We ran r²SCAN on an O atom (bonded to 2 In and 2 Zn; 3.42 Å from the defect) at an O vacancy holding one H (charge -1; as H on metal; the missing O was bonded to 2 In and 1 Ga; nearest metals In at 1.9 Å, Ga at 1.9 Å, In at 2.1 Å, Zn at 3.9 Å and Zn at 3.9 Å) in reduced-density amorphous InGaZnO₄ (ρ = 5.53 g cm⁻³) (remark: such values missed their lab check; a learned potential made the glass; metals trap two of the electrons, and in HSE06 such forms are almost never as stable as charge +1) and found that its ¹⁷O NMR quadrupolar coupling parameter C_Q is 2.77 MHz and its quadrupole asymmetry parameter η is 0.62.